Compound, System, Functional, Remark, "Mean ICOHP per F–Sn bond, added F with 1 Sn neighbours [eV]", Mean F-Sn bond order (ICOBI) for added F bonded to 1 Sn
"fluorinated rutile SnO₂(110) surface with 4.7 terminal and 4.7 bridging F atoms per nm², in which 2.3 O atoms per nm² are then each replaced by 2 F", 1.29 nm² slab cell, r²SCAN+rVV10, "a rebuilt layer, which a real surface needn't reach; from a provisional projection; sensitive to the slab's thickness", -6.26, 0.65